Simulation summary

Calculations on O at 28.6 atoms per nm² sandwiched by CsCl-type RuAl(110) on either side (stacking from bottom to top, close-packed rows parallel) with PBEsol + Landauer transport (remark: the same calculation in r2SCAN missed its lab check on sharp joins of pure metals; an idealized interface; tunneling, so only an order of magnitude; its magnetic state is unsure; a lower structure may exist) yield a RA_↑ of 360 fΩ m² and a spin-down channel area-specific resistance of 360 fΩ m².